bismuth vanadate (space group C2/m, No. 12) | HSE06 | frequency of the lowest Γ-point optical mode (negative values denote imaginary frequencies): -90.78 cm-1
dimanganese arsenide (space group P4/nmm, No. 129), +2% [100] uniaxial strain | r²SCAN | frequency of the lowest Γ-point optical mode (negative values denote imaginary frequencies): 90.88 cm-1
Hf2ZrTa3Ti6 (space group Cmmm, No. 65) | r²SCAN | frequency of the lowest Γ-point optical mode (negative values denote imaginary frequencies): -48.72 cm-1
HfZrSi2O8 (space group I-4), +1.2% biaxial strain in the (001) plane | r²SCAN | frequency of the lowest Γ-point optical mode (negative values denote imaginary frequencies): 170.4 cm-1 | lattice thermal conductivity (κ_xx + κ_yy + κ_zz)/3 at 300 K: 12.69 W m⁻¹ K⁻¹ | phonon thermal conductivity κ_ph in the plane normal to c at 300 K: 13.93 W m⁻¹ K⁻¹ | lattice thermal conductivity κ_L along c at 300 K: 10.21 W m⁻¹ K⁻¹ | average lattice thermal conductivity of the isotopically pure crystal at 300 K: 12.81 W m⁻¹ K⁻¹
HfTe2 (space group P63mc) | rVV10 | frequency of the lowest Γ-point optical mode (negative values denote imaginary frequencies): 16.52 cm-1
HfRhNiCu (space group Pmmm, No. 47) | r²SCAN | frequency of the lowest Γ-point optical mode (negative values denote imaginary frequencies): 131.3 cm-1
Al3In2As5 (space group Imm2, No. 44) | PBEsol | frequency of the lowest Γ-point optical mode (negative values denote imaginary frequencies): 48.45 cm-1
PbCdSn2Se4 (space group P2/m, No. 10), (001) in-plane biaxial strain of +1.6%, no out-of-plane cell relaxation | LDA | frequency of the lowest Γ-point optical mode (negative values denote imaginary frequencies): 28.36 cm-1
strontium aluminum niobate (space group Fm-3m, No. 225), +3% [111] uniaxial strain | PBEsol | frequency of the lowest Γ-point optical mode (negative values denote imaginary frequencies): -54.08 cm-1 | one-third of the trace of the high-frequency dielectric tensor: 4.647 | orientationally averaged refractive index in the long-wavelength limit: 2.156 | optical birefringence (extraordinary minus ordinary): 0.020
InGa3AsSb3 (space group Cm, No. 8), external pressure of 3 GPa | r²SCAN | frequency of the lowest Γ-point optical mode (negative values denote imaginary frequencies): 43.28 cm-1
Rb2TlI3 (space group Immm), -1.5% biaxial strain in the (001) plane | HISS+SOC | frequency of the lowest Γ-point optical mode (negative values denote imaginary frequencies): 24.37 cm-1
Ni5Pb (space group R32), on the lattice of Pd5Pb | PBEsol | frequency of the lowest Γ-point optical mode (negative values denote imaginary frequencies): -51.55 cm-1
RbY2AgS4 (space group P-6m2, No. 187) | PET-OMAD-S (machine-learned potential) | frequency of the lowest Γ-point optical mode (negative values denote imaginary frequencies): -31.54 cm-1
magnesium indium telluride (space group P-42m, No. 111) | PET-MAD-S 1.6 (machine-learned potential) | frequency of the lowest Γ-point optical mode (negative values denote imaginary frequencies): 46.22 cm-1
Nb6TiPt (space group Pm-3) | PBEsol | frequency of the lowest Γ-point optical mode (negative values denote imaginary frequencies): 110.1 cm-1
magnesium oxide (space group P3m1, No. 156), [1-100], [11-20] shear strain component = +2.4% | PBEsol | frequency of the lowest Γ-point optical mode (negative values denote imaginary frequencies): 81.08 cm-1 | one-third of the trace of the high-frequency dielectric tensor: 3.082 | orientationally averaged refractive index in the long-wavelength limit: 1.756; vs experimental value: unstrained MgO (Fm-3m): refractive index 1.74 (at 589 nm); unstrained MgO (NaCl type, Fm-3m): electronic permittivity 2.95 (infrared reflectivity oscillator fit)